Calculations on Al₄AgLa₂Si₃ (P-4m2) with r²SCAN yield a mean Bader atomic volume of lanthanum of 22.9 Å^3, a mean Bader atomic volume of silver of 23.8 Å^3, a mean Bader atomic volume of aluminum of 10.6 Å^3 and a mean Bader atomic volume of silicon of 29.0 Å^3.
Calculations on Fe₄Cr (Fmmm) with r²SCAN yield a mean Bader atomic volume of chromium of 11.2 Å^3 and a mean Bader atomic volume of iron of 11.6 Å^3.
Calculations on InZn₂Au₂ (P4/mbm) with r²SCAN yield a mean Bader atomic volume of gold of 21.9 Å^3, a mean Bader atomic volume of zinc of 12.9 Å^3 and a mean Bader atomic volume of indium of 20.2 Å^3.
Calculations on 2H delafossite GaCuO₂ with r²SCAN yield a mean Bader atomic volume of copper of 14.2 Å^3, a mean Bader atomic volume of gallium of 6.9 Å^3 and a mean Bader atomic volume of oxygen of 11.2 Å^3.
Calculations on MnPd5P (P4/mmm) with r²SCAN yield a mean Bader atomic volume of manganese of 11.1 Å^3, a mean Bader atomic volume of palladium of 16.2 Å^3 and a mean Bader atomic volume of phosphorus of 12.2 Å^3.
With r2SCAN+rVV10, we obtain for TiCuBi₂S₅ (Cmc2₁) a mean Bader atomic volume of bismuth of 22.3 Å^3, a mean Bader atomic volume of copper of 12.3 Å^3, a mean Bader atomic volume of titanium of 9.4 Å^3 and a mean Bader atomic volume of sulfur of 23.5 Å^3.
With r2SCAN+rVV10, we obtain for C4H8Cl2CuN2O4 (C2/c) a mean Bader atomic volume of nitrogen of 9.0 Å^3, a mean Bader atomic volume of hydrogen of 3.2 Å^3, a mean Bader atomic volume of copper of 10.3 Å^3, a mean Bader atomic volume of carbon of 10.4 Å^3, a mean Bader atomic volume of oxygen of 15.0 Å^3 and a mean Bader atomic volume of chlorine of 30.7 Å^3.
Calculations on Zr4BiSbP2 (P-6m2) with r²SCAN yield a mean Bader atomic volume of zirconium of 14.9 Å^3, a mean Bader atomic volume of bismuth of 33.2 Å^3, a mean Bader atomic volume of antimony of 31.8 Å^3 and a mean Bader atomic volume of phosphorus of 24.3 Å^3.
Calculations on TaScBiO₆ (P4₂nm) with r²SCAN yield a mean Bader atomic volume of bismuth of 15.1 Å^3, a mean Bader atomic volume of scandium of 8.5 Å^3, a mean Bader atomic volume of tantalum of 9.2 Å^3 and a mean Bader atomic volume of oxygen of 13.9 Å^3.
Calculations on TiCrGeC (P-3m1) with r²SCAN yield a mean Bader atomic volume of titanium of 9.2 Å^3, a mean Bader atomic volume of chromium of 9.5 Å^3, a mean Bader atomic volume of germanium of 20.4 Å^3 and a mean Bader atomic volume of carbon of 11.8 Å^3.
With r²SCAN, we obtain for TiNb6Mo5 (Cmmm) a mean Bader atomic volume of titanium of 11.3 Å^3, a mean Bader atomic volume of niobium of 15.9 Å^3 and a mean Bader atomic volume of molybdenum of 18.9 Å^3.
Calculations on Cu₄P₃O₁₂ (C2/c) with r²SCAN yield a mean Bader atomic volume of copper of 9.5 Å^3, a mean Bader atomic volume of phosphorus of 2.8 Å^3 and a mean Bader atomic volume of oxygen of 13.5 Å^3.